Crystal & Symmetry & System & Method & Result & measured \\
\hline
VMnInF6 & P312, trigonal & uniaxial [11-20] strain of -2.4% & DFT-r2SCAN & highest spin magnetic moment among all atomic sites 4.607 Bohr magnetons; axial stress under uniaxial loading (tensile positive) -0.594 GPa & - \\
HoNaO2 & R-3m, rhombohedral & - & DFT-r2SCAN & highest spin magnetic moment among all atomic sites 3.879 Bohr magnetons & - \\
C14H20MnN2O10 & P-1, triclinic & - & DFT-r2SCAN & highest spin magnetic moment among all atomic sites 4.587 Bohr magnetons & - \\
V3CaO8 & C2/m, monoclinic & - & DFT-HSE06 & highest spin magnetic moment among all atomic sites 0.939 Bohr magnetons & - \\
SnFeAg2S4 & Fmm2, orthorhombic & under biaxial strain of -2% in the (001) plane & DFT-r2SCAN & highest spin magnetic moment among all atomic sites 3.264 Bohr magnetons & - \\
Co2PdCu2 & C2/m & spins 120° spiral & AM05 & highest spin magnetic moment among all atomic sites 1.345 Bohr magnetons; E − E(parallel-spin start) 148.2 meV per Co atom & - \\
BiNdSbO4I & I4/mmm, tetragonal & - & v2-sregTM & highest spin magnetic moment among all atomic sites 2.764 Bohr magnetons & - \\
rhodochrosite (MnCO3) & - & - & DFT-r2SCAN & highest spin magnetic moment among all atomic sites 4.563 Bohr magnetons & ordered moment 5 μB (calcite, for Mn) \\